Simulation summary

We ran PBEsol on HSE06 geometries on In(Si) in Si (silicon) (charge 0, spin 1/2, about Cs symmetry, nucleus: Si with 4 Si at 2.35 to 2.36 Å, 3.72 Å from the atom with the most spin) (remark: the cell is far too small for this state; the isotropic part lacks core polarization) and found that its isotropic hyperfine interaction with the ²⁹Si nucleus is -4.25 MHz and its b(²⁹Si) (A∥ = a + 2b) is -2.89 MHz.